crystal	symmetry	case	functional	remark	result
NdGaC	C2/m	-	DFT-r2SCAN	-	atomic volume 19.2 Å³ per atom
Li2HgGeO4	I-42m	-	DFT-HSE06	-	calculated band gap 2.63 eV
rock-salt MgS	Fm-3m	-	DFT-HSE06	-	calculated band gap 3.81 eV
orthorhombic perovskite SrNbO3	-	-	r2SCAN+rVV10	-	minimum plasma energy over polarizations 4.65 eV; second-largest principal plasma energy ħω_p as a fraction of the largest 0.99; planar-surface αs 36 %; daylight transmittance at a film thickness of 10 nm 97 %; Q_LSP (−ε′/ε″) at 633 nm 3.61; reflectance R at λ = 633 nm 76 %
CaCu9Cd2	P4/mbm	-	DFT-r2SCAN	-	density 8.02 g/cm3; energy relative to competing phases 17 meV/atom; E_coh 3.35 eV atom⁻¹; electronic density of states at the Fermi level N(EF) 0.37 per eV per atom
Ho5Tl4	P6_3/mcm	-	DFT-r2SCAN	-	width of the hyperbolic energy window 0.00 eV; C* value in CIELAB colour space 11; CIELAB L* 77; color coordinate a* 3; b* 10; minimum plasma energy over polarizations 1.81 eV
BaCu2Se2	I4/mmm	-	ensemble Monte Carlo (on r2SCAN's valleys corrected by HSE06)	still rising where the simulation ends	electron vd,max 0.87 10⁷ cm/s
Ba4BiSbO(001) slab	I4mm	-	r2SCAN+rVV10	-	surface energy 0.44 J m-2
TaZn2	P6_3/mmc	-	DFT-r2SCAN	-	compression modulus 168 GPa
Sc6O5	C2/m	-	anisotropic Eliashberg theory in r2SCAN	-	anisotropic Migdal–Eliashberg critical temperature Tc calculated with r²SCAN 9.2 K
MgIn5S8	R-3m	spin-orbit: if heavy	phonons alone in r2SCAN, at 300 K	-	phonon-limited electrical resistivity at 300 K 74.64 μΩ cm; r2SCAN electron mean free path at 300 K, including any spin-orbit correction 5.2 nm
HfSnO4	Cmmm	-	PBE0	-	magnetization M 0.00 μB/atom
ZrVF6	Fm-3m	(100) surface	DFT-r2SCAN	-	ionization potential 4.70 eV
KPt2Se3	R-3m	-	derived from AMSET without the carriers' screening of phonons (r2SCAN's bands fitted to HSE06's, with spin-orbit coupling), and from the phonons' Boltzmann equation (r2SCAN+rVV10)	-	maximum n-type thermoelectric figure of merit at 900 K (κL scaled from 300 K) 1.025
Nb5GaSb2(101) slab	I4/mcm	-	DFT-r2SCAN	-	surface energy 1.70 J m-2
Sr2LuPt7P3	I-4m2	-	DFT-r2SCAN	-	enthalpy of formation -1.12 eV atom⁻¹